Calculated properties

At the r²SCAN level, La2PtCu3As4 (space group P-4m2) shows a resistivity times mean free path along worst axis of 54.9 ×10⁻¹⁶ Ω m².
According to r²SCAN+rVV10, UHBr6 (space group P-1) has an energy of formation of -1.11 eV per atom.
At the r²SCAN level, Sr2CuO2Br (space group R-3m, No. 166) shows a quadrupole coupling size (Cu) of 53.7 MHz, a highest NQR line (Cu) of 26.9 MHz, a field gradient Vzz (O) of 5.55 ×10²¹ V/m², a field gradient's asymmetry (O) of 0.00, a quadrupole coupling size (O) of 3.43 MHz and a highest NQR line (O) of 1.03 MHz.
At the r²SCAN level, Y3MgCo8 (space group R3m, No. 160) shows an energy of formation of -0.08 eV per atom.